Within MACE-MPA-0 (machine-learned potential), Fe5Co3NiPd in Cm (remark: doubtful: the cell and its end members may not have kept one structure) is found to have an energy of mixing from Fe5Co3Ni2 and Fe5Co3Pd2 in the C2/m structure of 8.064 meV/atom.